compound; symmetry; functional; result
Ir24Zn13Si11; P-3m1; r2SCAN; formation energy -0.45 eV per atom
Mn3Fe3BP2; P-62m, no. 189; r2SCAN; volume 10.9 Å³ per atom